crystal  symmetry  system  theory  result
NiPtZr₂Ge₂  No. 115  with the lattice vectors of Ti₂PtNiGe₂  r2SCAN meta-GGA  mean distance to the nearest neighbour 2.471 Å; mean distance from the Zr site to its 10 nearest neighbours 2.742 Å
low quartz (SiO₂)  -  shear strain of +6.75% between the [11̄00] and [0001] directions  HSE06 hybrid DFT  mean distance to the nearest neighbour 1.606 Å; shortest distance from O to its first shell of neighbours 1.597 Å; longest distance from O to its first shell of neighbours 1.618 Å
FeLiF₆  No. 149  with the lattice vectors of LiRuF₆  HSE06 hybrid DFT  mean distance to the nearest neighbour 1.800 Å; mean distance from the Fe site to its 6 nearest neighbours 1.745 Å
Ti3C2N  P-3m1  on the lattice of Zr3C2N  r2SCAN meta-GGA  mean distance to the nearest neighbour 2.308 Å; mean distance from the Ti site to its 6 nearest neighbours 2.338 Å
LaLi4Ag2  I4/mmm  on the lattice of LaPd4Ag2  r2SCAN meta-GGA  mean distance to the nearest neighbour 2.694 Å; mean distance from the Li site to its 9 nearest neighbours 2.831 Å
SbInSe2  R3m  on the lattice of AlInSe2  r2SCAN meta-GGA  mean distance to the nearest neighbour 2.863 Å; mean distance from the Sb site to its 6 nearest neighbours 2.843 Å
CoYSi₂  No. 63  with the lattice vectors of LaCoSi₂  DFT (PBEsol)  mean distance to the nearest neighbour 2.509 Å; mean distance from the Y site to its 15 nearest neighbours 3.169 Å
Y₂O₃  No. 12  with the lattice vectors of Nd₂O₃  DFT (PBEsol)  mean distance to the nearest neighbour 2.333 Å; mean distance from the Y site to its 7 nearest neighbours 2.430 Å
BiInAg₂Cl₆  No. 146  with the lattice vectors of Na₂InBiCl₆  r2SCAN meta-GGA  mean distance to the nearest neighbour 2.741 Å; mean distance from the Ag site to its 6 nearest neighbours 2.810 Å
Sn₈Mg  No. 139  with the lattice vectors of MgIn₈  DFT (PBEsol)  mean distance to the nearest neighbour 3.111 Å; mean distance from the Sn site to its 12 nearest neighbours 3.292 Å
CaAuZn2Sn  I4mm  on the lattice of CaAuZn2Ge  r2SCAN meta-GGA  mean distance to the nearest neighbour 2.669 Å; mean distance from the Sn site to its 5 nearest neighbours 2.591 Å
GaN  -  biaxially strained by +2% in the (101̄0) plane, cell otherwise fixed  r2SCAN meta-GGA  mean distance to the nearest neighbour 1.967 Å; shortest distance from Ga to its first shell of neighbours 1.967 Å; longest distance from Ga to its first shell of neighbours 1.990 Å